Computed values

According to r²SCAN, the (101) surface plane of Bi2CoHf4 [I4/mcm, no. 140] (11.5 Å film) has a mean NN distance of 2.678 Å, a geometric slab thickness excluding atomic radii of 10.58 Å and a shortest interatomic distance d_min of 2.398 Å.
According to r²SCAN, the (001) surface plane of MoTa3 [Imma, no. 74] (9.2 Å film) has a mean NN distance of 2.766 Å, a geometric slab thickness excluding atomic radii of 6.884 Å and a shortest interatomic distance d_min of 2.737 Å.
According to HSE06, the (11-20) surface plane of Cd3STe2 [P3m1, no. 156] (8.9 Å film) has a mean NN distance of 2.643 Å, a geometric slab thickness excluding atomic radii of 7.523 Å and a shortest interatomic distance d_min of 2.475 Å.
According to r²SCAN, the (10-10) surface plane of CCoZr [P-62m, no. 189] (15.4 Å film) has a mean NN distance of 2.247 Å, a geometric slab thickness excluding atomic radii of 14.71 Å and a shortest interatomic distance d_min of 2.087 Å.
According to r²SCAN, the (110) surface plane of Ag3Cu [P4/mmm, no. 123] (8.0 Å film) has a mean NN distance of 2.672 Å, a geometric slab thickness excluding atomic radii of 6.155 Å and a shortest interatomic distance d_min of 2.558 Å.
At the HSE06 level, the (100) surface plane of O8SiTi2Zr [Cmmm, no. 65] (9.5 Å film) shows a mean NN distance of 1.843 Å, a geometric slab thickness excluding atomic radii of 8.695 Å and a shortest interatomic distance d_min of 1.689 Å.
At the r²SCAN level, the (10-10) surface plane of MoN3Ta2 [P-62m, no. 189] (13.4 Å film) shows a mean NN distance of 2.031 Å, a geometric slab thickness excluding atomic radii of 12.39 Å and a shortest interatomic distance d_min of 1.957 Å.
According to PBEsol, a film with its surfaces parallel to the (11-20) planes of Au2BaMg (about 14 Å thick (on the ordered crystal's own axes), with Pd for the outermost Au) has a mean NN distance of 2.839 Å, a geometric thickness (center to center of the outermost atoms) of 11.84 Å and a substituent–host NN distance in the slab of 2.602 Å.